With SevenNet-0 (machine-learned potential), we obtain for Cu2 Ni1 Ru1 (R3m, rhombohedral) a lowest optical phonon at the zone centre (negative if imaginary) of 68.40 cm⁻¹.

Calculations on Ag1 C2 Ga1 V4 (P-6m2, hexagonal) with PBEsol yield a lowest optical phonon at the zone centre (negative if imaginary) of 81.77 cm⁻¹.

With PBEsol, we obtain for Ni6 Rh1 Zr2 (C2/m, monoclinic) a lowest optical phonon at the zone centre (negative if imaginary) of 62.01 cm⁻¹.

With PBEsol, we obtain for H3 Na2 Rb1 (Immm, orthorhombic) a lowest optical phonon at the zone centre (negative if imaginary) of 75.15 cm⁻¹.